Computed values

[r2SCAN+rVV10] P42/nmc-phase Hf0.5Zr0.5O2 whose cation sites are 3.12% Al and whose anion sites are 1.56% H, fully relaxed, single Zr16Hf15AlO63H SQS (remark: the cell is held, and may deform if free): effective polar phonon wavenumber = 194 cm-1